Calculated properties

At the GGA-PBEsol level, the (101) surface of tetragonal Ir3Sc2Y (P4/mmm, tetragonal) (12.3 Å slab) (remark: doubtful) shows a density of states within about 0.2 eV of the Fermi energy of 0.481 states/eV per atom.
At the r²SCAN level, the (100) surface of tetragonal Ru2YbSi2 (I4/mmm, tetragonal) (4.1 Å slab) (remark: doubtful) shows a density of states within about 0.2 eV of the Fermi energy of 1.243 states/eV per atom.
At the HSEsol level, tetragonal Ni2YSiP (I4mm, tetragonal) shows a density of states within about 0.2 eV of the Fermi energy of 0.282 states/eV per atom.
At the GGA-PBEsol level, the (10-10) surface of hexagonal Ti3Hf3GeSi2 (P-62m, hexagonal) (6.0 Å slab) shows a density of states within about 0.2 eV of the Fermi energy of 1.464 states/eV per atom.
According to r²SCAN, a thin film exposing the (100) face of Ir2SrSi2 (thickness: approx. 8 Å, indexing: ordered cell) has a density of states within about 0.2 eV of the Fermi energy of 0.530 states/eV per atom.
At the SCAN+rVV10 level, tetragonal PtTa (P4/nmm, tetragonal) shows a density of states within about 0.2 eV of the Fermi energy of 0.439 states/eV per atom and a mean magnitude of the group velocity on the Fermi surface of 5.562 10⁵ m/s.
According to HSE, Ti4CuSi4 (C2/m) has a density of states within about 0.2 eV of the Fermi energy of 0.336 states/eV per atom.
According to r2SCAN+D3(BJ)-ATM, the (100) surface of tetragonal Bi2Zn2Ba (I4/mmm, tetragonal) (10.0 Å slab) has a density of states within about 0.2 eV of the Fermi energy of 0.208 states/eV per atom.
According to r²SCAN, the (110) surface of VW2Cr3 (P4/mmm) (4.2 Å film) has a density of states within about 0.2 eV of the Fermi energy of 1.458 states/eV per atom.
According to r²SCAN, the (10-10) surface of hexagonal Sn3Pd2Y3 (P-62m, hexagonal) (6.5 Å slab) (remark: doubtful) has a density of states within about 0.2 eV of the Fermi energy of 0.714 states/eV per atom.
At the SG4 level, the (110) surface of MgHfNiCu (F-43m) (4.4 Å film) shows a density of states within about 0.2 eV of the Fermi energy of 0.863 states/eV per atom.
According to optPBE-vdW, Nb5W2 (I4/mmm) has a density of states within about 0.2 eV of the Fermi energy of 0.963 states/eV per atom.
At the GGA-PBEsol level, hexagonal GaNiPtSc (P63mc, hexagonal) shows a density of states within about 0.2 eV of the Fermi energy of 0.653 states/eV per atom.
According to LDA, the (11-20) surface of trigonal AlTa2Zr3C2 (P3m1, trigonal) (7.9 Å slab) has a density of states within about 0.2 eV of the Fermi energy of 0.736 states/eV per atom.
At the r²SCAN level, Ti6CuGa2 (P-62m) shows a density of states within about 0.2 eV of the Fermi energy of 0.964 states/eV per atom.
According to PBEsol+SOC, the (101) surface of tetragonal Co5Mn (P4/mmm, tetragonal) (4.7 Å slab) has a density of states within about 0.2 eV of the Fermi energy of 1.180 states/eV per atom, a highest spin magnetic moment among all atomic sites of 3.363 μ_B and a largest absolute orbital contribution to an atom's magnetic moment of 0.110 μ_B.
According to BEEF-vdW, the (10-10) surface of hexagonal Cu6Ba2P3 (P-62m, hexagonal) (20.0 Å slab) (remark: doubtful: the cells may differ in a second way, such as a distortion that only some of them made, so their differences needn't come from the stated change) has a density of states within about 0.2 eV of the Fermi energy of 0.216 states/eV per atom.
According to r²SCAN, the (001) surface of LaZr2Sn (Cmcm) (8.8 Å film) has a density of states within about 0.2 eV of the Fermi energy of 1.290 states/eV per atom.
At the vdW-DF3-opt1 level, Hf2Nb2CN2 (Imm2) shows a density of states within about 0.2 eV of the Fermi energy of 0.387 states/eV per atom.
At the WC level, the (11-20) surface of hexagonal AlCo3 (P-6m2, hexagonal) (3.8 Å slab) shows a density of states within about 0.2 eV of the Fermi energy of 1.377 states/eV per atom, a spin polarization near the Fermi level of -55.13 % and a highest spin magnetic moment among all atomic sites of 1.865 μ_B.
At the r²SCAN level, monoclinic CuAg (P21/m, monoclinic) shows a density of states within about 0.2 eV of the Fermi energy of 0.261 states/eV per atom.
According to r2SCAN+SOC, trigonal Pd2IrMg6 (P-3m1, trigonal) has a density of states within about 0.2 eV of the Fermi energy of 0.345 states/eV per atom.
At the r²SCAN level, a thin film exposing the (101) face of Sn2Rh (slab thickness of about 11 Å) shows a density of states within about 0.2 eV of the Fermi energy of 0.540 states/eV per atom.
At the SG4 level, monoclinic Ag2PtBa4 (C2/m, monoclinic) shows a density of states within about 0.2 eV of the Fermi energy of 0.600 states/eV per atom.